According to PBEsol + non-self-consistent spin-orbit coupling on rescaled r2SCAN geometries, a freestanding 1.21 nm thick membrane with (100) surface orientation, made of NbAs (I41md, tetragonal) (7-atomic-layer-thick film) (remark: functionals differ widely on its moments) has a Fermi-level DOS per atom of 0.580 states/(eV atom). At the harmonic transition-state theory on r2SCAN+rVV10//rev-vdW-DF2 level, the reaction CH3CHC* → CH2CHC* + H* on N-terminated ε-TaN(10-11) (remark: the same calculation in rev-vdW-DF2 missed its lab check on barriers) shows a log10 k_fwd (s⁻¹) at 200 °C of 6.3, a log10 k_fwd (s⁻¹) at 300 °C of 7.3, a log10 k_fwd (s⁻¹) at 400 °C of 8.0 and a common logarithm of the rate constant of the back reaction in s⁻¹ per site, at 300 °C and unit coverages of -0.9. According to ωB97M(2) with measured sublimation enthalpies and rev-vdW-DF2's formation energy of the solid, MoSi2(s) growth from the gas-phase reactants MoI4 + 9 SiH2Cl2 with SiI4, 6 SiHCl3 and 6 H2 as gaseous by-products (remark: the same calculation in ωB97M-V missed its lab check) has a reaction enthalpy ΔH at T = 298 K of -4.25 eV. At the LDA on r2SCAN+rVV10 geometries level, a free-standing (100) slab of monoclinic (P21/c) ZrO2 with 6 cation layers (-1.5% in-plane biaxial strain, unpassivated) (remark: not checked against measurements) shows a γ_surf (mean of both faces, relative to the equally strained crystal) of 1.9 J/m2, an E_rel (ref. bulk m-phase, P21/c, at zero strain) of 520.5 meV per cation, a parent-crystal energy at the film's strain, referenced to the bulk monoclinic P21/c phase at zero strain of -3.2 meV per cation and an abs(E_vac(top face) − E_vac(bottom face)) of 0.00 eV.